Simulation summary

[HSE06] hexagonal chromium disilicide, vanadium at the silicon position, 1 out of 18 (remark: doubtful: it includes the strain energy of another functional's geometry): substitution energy E_sub = 0.96 eV
[r2SCAN+SOC] Ca4MgGa3 [P4/mmm, tetragonal], Al_Ga center (site 1 of 3), 1 out of 12 (remark: doubtful: it includes the strain energy of another functional's geometry): substitution energy E_sub = 0.56 eV
[r²SCAN] Pd5Ag2Te [I4mm, tetragonal], I_Te center, 1 out of 4: substitution energy E_sub = 1.54 eV
[N12] ordered Hf0.5Zr0.5S1.5Te0.5 [P2/m, monoclinic], Sb_Hf center (4-fold site), 1 out of 4 (remark: doubtful: it includes the strain energy of another functional's geometry): substitution energy E_sub = 3.68 eV
[PBEsol] Pd3In [Pm-3m, cubic], Sc_Pd center, 1 out of 24: substitution energy E_sub = -2.22 eV
[HSE06] Ti2NbSn [Fm-3m, cubic], In_Sn center, 1 out of 8: substitution energy E_sub = 0.72 eV
[PET-MAD-S 1.6 (machine-learned potential)] Pd8In2Bi [Cmmm, orthorhombic], Zn_In center, 1 out of 6: substitution energy E_sub = 0.61 eV
[MS-B86bl] NbV2 [Fd-3m, cubic], Ti_Nb center, 1 out of 8 (remark: doubtful: it includes the strain energy of another functional's geometry): substitution energy E_sub = 0.39 eV
[r²SCAN] Y2AuAg3 [P4mm, tetragonal], Ca_Y center (next to 6 Ag and 4 Au), 1 out of 8: substitution energy E_sub = 0.49 eV
[SOGGA] 9R-barium ruthenium trioxide [R-3m, rhombohedral], Rb_Ba center (site 2 of 2), 1 out of 6 (remark: doubtful: it includes the strain energy of another functional's geometry): substitution energy E_sub = 2.93 eV
[r2SCAN+rVV10] NbIrNiZn [I-4m2, tetragonal], Pt_Ni center, 1 out of 8: substitution energy E_sub = -0.66 eV
[rVV10] anorpiment (diarsenic trisulfide), Sb_S center (site 5 of 6), 1 out of 24: substitution energy E_sub = 1.48 eV